PBEsol run on MgTiCuIn [P4mm] finished: density of states within about 0.2 eV of the Fermi level = 0.782 states/eV per atom, mean Fermi velocity = 2.692 10⁵ m/s, shear modulus (Hill average) = 42.39 GPa, Young's modulus (Hill average) = 108.5 GPa, elastic constant C11 = 127.3 GPa, elastic constant C12 = 59.72 GPa
HSE06 run on Ni2RhSc3Sn3(10-10) surface [P-62m, No. 189], 18.8 Å thin film finished: work function = 3.69 eV
TM run on AgF5Rh [C2/c, No. 15], neutral Va_Rh center, 28-atom cell, μ_i = μ_i(pure element) (remark: doubtful: it includes the strain energy of another functional's geometry) finished: defect formation energy = 4.69 eV
PBEsol run on CoCuFe2N [P4/mmm, No. 123], C_N center, 1/8 substitution finished: lattice constant a = 3.685 Å, lattice constant c = 3.682 Å, mean distance from the doped site to its 6 nearest neighbours = 1.847 Å, change in volume per atom = -0.053 %